First-principles data

| Compound | Symmetry | Case | Theory | Remark | Result |
|---|---|---|---|---|---|
| NdSiBr | P-3m1 | - | HSE | - | average volume per atom 28.5 A^3/atom |
| strontium copper scandium sulfide (SrCuScS$_3$) | #63 | (130) face | r²SCAN | - | E$_{surf}$ 0.53 J m-2 |
| W2Si | I4/mcm | - | the Boltzmann equation for a metal (on r²SCAN's electron-phonon coupling, with PBEsol's spin-orbit correction) | - | conduction-electron mean free path at room temperature calculated with r2SCAN plus any correction for spin-orbit interaction 4.2 nm; resistivity due to electron-phonon scattering at room temperature 24.87 uOhm cm; 300 K resistivity of 8-nm-wide square nanowires from r2SCAN, corrected for spin-orbit interaction where applicable 23.6 uOhm cm; electron transport relaxation time τ$_{tr}$ at room temperature (Drude model, r2SCAN, incl. any SOC correction) 6.7 fs; resistivity anisotropy ρ$_{max}$/ρ$_{min}$ (r2SCAN, with any spin-orbit correction) 1.88; minimum over directions of the phonon-limited resistivity ρ at room temperature (r2SCAN, with SOC correction if any) 17.11 uOhm cm |
| BaAg | Pnma | - | r²SCAN+rVV10 | - | incompressibility 25 GPa |
| lead yttrium telluride (PbY$_2$Te$_4$) | #62 | temperature: 300 | Boltzmann equation in r²SCAN | - | r2SCAN direction-averaged lattice thermal conductivity κ$_L$ at room temperature 0.80 W/mK; lattice thermal conductivity along the least conductive direction at room temperature (BTE, r2SCAN) 0.58 W/mK; max-to-min anisotropy ratio of the phonon thermal conductivity at room temperature from r²SCAN BTE calculations 1.84; average phonon broadening relative to mode frequency at room temperature from the BTE with the r2SCAN functional 3.12 %; coherence fraction κ$_C$/(κ$_P$ + κ$_C$) at room temperature from r2SCAN BTE calculations 18.10 % |
| bismuth indium tantalum oxide (BiInTa$_2$O$_8$) | #2 | - | r²SCAN+rVV10 with the gap of HSE06, with independent particles | - | extinction coefficient k of the film at 633 nm 0.00; refractive index n of the film at 633 nm 2.29 |
| lithium molybdenum oxide (LiMo$_2$O$_4$) | #74 | - | r²SCAN+U, with HSE06's ε∞ | - | highest optical phonon frequency for q → 0 including the nonanalytic term 635 cm-1 |
| calcium yttrium telluride (CaY$_2$Te$_3$) | #164 | - | HSE06, intrinsic part, bands filled at 300 K | - | spin-Hall conductivity (SHC) at the HSE06 level -21 ħ/e S/cm; HSE06 spin Hall conductivity with spin polarization parallel to the spin current 42 ħ/e S/cm |
| silver cadmium gallium oxide (AgCd$_2$GaO$_4$) | #121 | - | HSE | - | computed bandgap energy 1.08 eV |
| thallium manganese chloride (TlMn$_2$Cl$_6$) | #162 | (11$\bar{2}$4) face | r²SCAN+U+rVV10 | perhaps lowered by a distortion | E$_{surf}$ 0.28 J m-2 |
| BaSnGe$_3$O$_9$ | #188 | - | r²SCAN's bands fitted to HSE06's (with spin-orbit coupling) | - | band-gap energy of the bands employed, from HSE06 with spin-orbit coupling (SOC) 4.88 eV |
| wurtzite-derived Mg$_2$SbN$_3$ | #36 | - | r²SCAN | - | high-frequency dielectric constant 4.99; lowest zone-centre optical mode frequency 139 cm-1; highest optical phonon frequency for q → 0 including the nonanalytic term 805 cm-1; average frequency of the IR-active modes 482 cm-1 |